PBEsol on HSE06 geometries gives the model's 20 Si atoms bonded to three Si and one O in the Si in a stack of Si(111) with an overlayer of SiO2 (remark: atoms' shifts narrowly missed their lab check; one small model of the interface; the frozen core made Si's shifts 12% too large in test molecules) a mean initial-state Si 2p binding-energy shift (relative to the mean line inside the Si) of 0.50 eV, a lowest initial-state Si 2p binding-energy shift (relative to the mean line inside the Si) of 0.30 eV and a highest initial-state Si 2p binding-energy shift (relative to the mean line inside the Si) of 0.67 eV.